{"formula": "cerium scandate", "sg": "No. 62", "xc": "r2SCAN+U", "net moment [μB per atom]": 0.00}
{"formula": "lithium lanthanum cadmium arsenide (LiLaCdAs2)", "sg": "No. 164", "xc": "r2SCAN meta-GGA", "net moment [μB per atom]": 0.00}
{"formula": "lithium magnesium oxide (Li2MgO2)", "sg": "No. 43", "xc": "r2SCANh", "net moment [μB per atom]": 0.00}
{"formula": "Pb3(CO3)2F2", "sg": "Cm", "xc": "r2SCAN+rVV10", "net moment [μB per atom]": 0.00}
{"formula": "Pt2ThSe4", "sg": "I41/a", "xc": "r2SCAN+rVV10", "net moment [μB per atom]": 0.00}
{"formula": "titanium niobium arsenide (Ti2NbAs3)", "sg": "No. 194", "xc": "r2SCAN meta-GGA", "net moment [μB per atom]": 0.00}
{"formula": "Fe5Si2P", "sg": "No. 140", "xc": "r2SCAN meta-GGA", "net moment [μB per atom]": 1.30}
{"formula": "BaPb2TeO6", "sg": "No. 12", "xc": "r2SCANh", "net moment [μB per atom]": 0.00}
{"formula": "LiBaSb", "sg": "Amm2", "xc": "HSEsol", "net moment [μB per atom]": 0.00}
{"formula": "thallium titanium fluoride (TlTi2F7)", "sg": "No. 65", "xc": "r2SCAN meta-GGA", "net moment [μB per atom]": 0.00}
{"formula": "magnesium beryllium silicide (MgBeSi)", "sg": "No. 129", "xc": "r2SCAN meta-GGA", "net moment [μB per atom]": 0.00}
{"formula": "potassium lithium sulfide (KLi2S2)", "sg": "No. 139", "xc": "DFT (PBE)", "net moment [μB per atom]": 0.00}
{"formula": "orthorhombic CaTiO3", "sg": "Pnma", "xc": "DFT (PBE)", "net moment [μB per atom]": 0.00}
{"formula": "Ca2NiWO6", "sg": "R3", "xc": "r2SCAN+U", "net moment [μB per atom]": 0.00}
{"formula": "CsAl2I5Cl2", "sg": "Fdd2", "xc": "DFT (PBE)", "net moment [μB per atom]": 0.00}
{"formula": "ordered Ba0.5Ca0.5", "sg": "No. 123", "xc": "r2SCAN meta-GGA", "net moment [μB per atom]": 0.00}